hybrid DFT (HSE06) predicts that Al4Pt2W2Nb (C222) has an average volume per atom of 15.4 Å³ per atom.